SrGaS3 [C2] was studied in DFT-r2SCAN, where its ρ equals 3.50 g/cc, its E$_{compound}$ − E$_{competing}$ phases equals 41 meV atom⁻¹ and its cohesive energy of the solid equals 4.12 eV atom⁻¹.
RhO(CO$_2$)$_2$ [P6$_3$/mmc] was studied in r2SCAN+rVV10, where its ρ equals 2.65 g/cc, its E$_{compound}$ − E$_{competing}$ phases equals 368 meV atom⁻¹, its cohesive energy of the solid equals 5.30 eV atom⁻¹ and its Fermi-level density of states equals 0.15 per eV per atom.